Q: What does r2SCAN give for Mg1 S1 Se1 Zn1 in R3m (at a temperature of 600 K)?
A: The force from third-order IFCs as % of that from second-order IFCs at classical thermal displacements is 29, the four-phonon scattering as a percentage of all scattering of heat-carrying phonons is 23 and the coherences' conductivity κ_C as a percentage of total lattice thermal conductivity is 2.

Q: What does r²SCAN+U give for Mo1 O2 Te1 in P-1 (at a temperature of 600 K)?
A: The force from third-order IFCs as % of that from second-order IFCs at classical thermal displacements is 25, the four-phonon scattering as a percentage of all scattering of heat-carrying phonons is 20 and the coherences' conductivity κ_C as a percentage of total lattice thermal conductivity is 6.

Task: estimate the r²SCAN+U result for Gd1 Ge2 Mn1 O7 in Cmme (at a temperature of 300 K).
Answer: force from third-order IFCs as % of that from second-order IFCs at classical thermal displacements 14, four-phonon scattering as a percentage of all scattering of heat-carrying phonons 5 and coherences' conductivity κ_C as a percentage of total lattice thermal conductivity 5

Q: What does r²SCAN+rVV10 give for beta-InSe in P63/mmc (at 300 K)?
A: The force from third-order IFCs as % of that from second-order IFCs at classical thermal displacements is 19, the four-phonon scattering as a percentage of all scattering of heat-carrying phonons is 17 and the coherences' conductivity κ_C as a percentage of total lattice thermal conductivity is 0.00.

Q: What does r2SCAN give for BaPr2Sc2O7 in P42/mnm (at 600 K)?
A: The force from third-order IFCs as % of that from second-order IFCs at classical thermal displacements is 20, the four-phonon scattering as a percentage of all scattering of heat-carrying phonons is 9 and the coherences' conductivity κ_C as a percentage of total lattice thermal conductivity is 35.

Q: What does r2SCAN give for Ca2 O7 V2 in P-1 (at a temperature of 300 K)?
A: The force from third-order IFCs as % of that from second-order IFCs at classical thermal displacements is 15, the four-phonon scattering as a percentage of all scattering of heat-carrying phonons is 12 and the coherences' conductivity κ_C as a percentage of total lattice thermal conductivity is 23.

Task: estimate the r2SCAN result for Ge3 Sn1 in P-4m2 (at a temperature of 600 K).
Answer: force from third-order IFCs as % of that from second-order IFCs at classical thermal displacements 22, four-phonon scattering as a percentage of all scattering of heat-carrying phonons 18 and coherences' conductivity κ_C as a percentage of total lattice thermal conductivity 0.00

Task: estimate the r2SCAN result for Be1 S2 Zn1 in Pmn2_1 (at a temperature of 600 K).
Answer: force from third-order IFCs as % of that from second-order IFCs at classical thermal displacements 24, four-phonon scattering as a percentage of all scattering of heat-carrying phonons 12 and coherences' conductivity κ_C as a percentage of total lattice thermal conductivity 2

Task: estimate the r2SCAN result for Lu2 O7 Ti2 in C2/m (at a temperature of 300 K).
Answer: force from third-order IFCs as % of that from second-order IFCs at classical thermal displacements 15, four-phonon scattering as a percentage of all scattering of heat-carrying phonons 10 and coherences' conductivity κ_C as a percentage of total lattice thermal conductivity 6

Task: estimate the r2SCAN result for Eu1 La2 S4 in I-42d (at a temperature of 300 K).
Answer: force from third-order IFCs as % of that from second-order IFCs at classical thermal displacements 16, four-phonon scattering as a percentage of all scattering of heat-carrying phonons 4 and coherences' conductivity κ_C as a percentage of total lattice thermal conductivity 9

Task: estimate the r2SCAN result for Pd4 Sb4 Ti1 Zr2 in I-42m (at a temperature of 300 K).
Answer: force from third-order IFCs as % of that from second-order IFCs at classical thermal displacements 16, four-phonon scattering as a percentage of all scattering of heat-carrying phonons 3 and coherences' conductivity κ_C as a percentage of total lattice thermal conductivity 1

Task: estimate the r²SCAN+U result for La3VO6 in Cmc21 (at 300 K).
Answer: force from third-order IFCs as % of that from second-order IFCs at classical thermal displacements 17, four-phonon scattering as a percentage of all scattering of heat-carrying phonons 7 and coherences' conductivity κ_C as a percentage of total lattice thermal conductivity 15

Task: estimate the r2SCAN result for GdY3O6 in C2 (at 300 K).
Answer: force from third-order IFCs as % of that from second-order IFCs at classical thermal displacements 14, four-phonon scattering as a percentage of all scattering of heat-carrying phonons 2 and coherences' conductivity κ_C as a percentage of total lattice thermal conductivity 6

Task: estimate the r²SCAN+U result for Ca1 Mo1 O6 Sb1 in C2/c (at a temperature of 600 K).
Answer: force from third-order IFCs as % of that from second-order IFCs at classical thermal displacements 21, four-phonon scattering as a percentage of all scattering of heat-carrying phonons 7 and coherences' conductivity κ_C as a percentage of total lattice thermal conductivity 31

Q: What does r²SCAN+U give for Ba2 Ca1 Fe1 O6 in Fm-3m (at a temperature of 600 K)?
A: The force from third-order IFCs as % of that from second-order IFCs at classical thermal displacements is 27, the four-phonon scattering as a percentage of all scattering of heat-carrying phonons is 18 and the coherences' conductivity κ_C as a percentage of total lattice thermal conductivity is 14.

Q: What does r²SCAN+U give for Ba1 Co2 O7 Si2 in C2/c (at a temperature of 600 K)?
A: The force from third-order IFCs as % of that from second-order IFCs at classical thermal displacements is 21, the four-phonon scattering as a percentage of all scattering of heat-carrying phonons is 25 and the coherences' conductivity κ_C as a percentage of total lattice thermal conductivity is 54.